r2SCAN gives Pd$_3$PtAs$_2$ [Cmc2$_1$] an imaginary part of the dielectric constant due to interband transitions at 3 eV of 11 and an imaginary part of the dielectric constant due to interband transitions at 5 eV of 7.1.
r2SCAN predicts that V3W4Mo4 [C2/m] has an imaginary part of the dielectric constant due to interband transitions at 3 eV of 22 and an imaginary part of the dielectric constant due to interband transitions at 5 eV of 22.